DFT results

Calculations on a Se dopant on a Br site in hexagonal Br3La (1 in 18) with r²SCAN yield a total spin moment per cell of 1 μB and a max. atomic spin moment m_s of 0.623 μB. Calculations on a K dopant on a Rb site in CrF6MgRb in P312, trigonal (16.7% K) with r²SCAN yield a total spin moment per cell of 18 μB and a max. atomic spin moment m_s of 2.553 μB. With r²SCAN+rVV10, we obtain for an O dopant on a Cl site in AgCl6CoRb2 in Fm-3m, cubic (1 in 24) (remark: doubtful: the run may have ended in a false, metastable or unconverged electronic or spin state) a total spin moment per cell of 9 μB and a max. atomic spin moment m_s of 2.273 μB. Calculations on a Mo dopant on a Fe site in AuFeZn in P4/nmm, tetragonal (1 in 8) with GGA-PBEsol (remark: doubtful) yield a total spin moment per cell of 11.47 μB. Calculations on the neutral H interstitial in AuO8RbS2 in P-1, triclinic (36-atom cell) with r²SCAN yield a total spin moment per cell of 1 μB and a max. atomic spin moment m_s of 0.521 μB. Calculations on a neutral P vacancy (site 4 of 4) in AsGa6P4Sb in P3m1, trigonal (36-atom cell) with r²SCAN (remark: doubtful) yield a total spin moment per cell of 1 μB and a max. atomic spin moment m_s of 0.106 μB. Calculations on a neutral S vacancy (site 2 of 5) in Hf3S5Te3Zr in Pm, monoclinic (24-atom cell) with BEEF-vdW (remark: doubtful: the moment doesn't fit the electron count, so bands are partly filled on this k-mesh) yield a total spin moment per cell of 1.678 μB and a max. atomic spin moment m_s of 0.286 μB. Calculations on a neutral N vacancy (4-fold site) in CoLaN3 in P-1, triclinic (30-atom cell) with LDA+U yield a total spin moment per cell of 9 μB and a max. atomic spin moment m_s of 2.399 μB. With AM05, we obtain for a neutral Ca vacancy in Ca4SSb2 in I-42d, tetragonal (28-atom cell) (remark: doubtful) a total spin moment per cell of 0.143 μB and a max. atomic spin moment m_s of 0.052 μB. Calculations on a S dopant on a Se site in Co2RbSe2 in I4/mmm, tetragonal (1 in 10) with HSE12 (remark: doubtful: the cells may be in different spin or electronic states, so their differences needn't come from the stated change) yield a total spin moment per cell of 25 μB and a max. atomic spin moment m_s of 2.427 μB. Calculations on a neutral Ga vacancy (site 3 of 5) in Ga5In3Se8 in P3m1, trigonal (64-atom cell) with SCAN+rVV10 (remark: doubtful: the moment doesn't fit the electron count, so bands are partly filled on this k-mesh) yield a total spin moment per cell of 0.805 μB and a max. atomic spin moment m_s of 0.068 μB. Calculations on Na substituting for Se in beta-GaSe in P63/mmc (1 in 16) with DFT-LDA (remark: doubtful: the moment doesn't fit the electron count, so bands are partly filled on this k-mesh) yield a total spin moment per cell of 0.622 μB and a max. atomic spin moment m_s of 0.046 μB.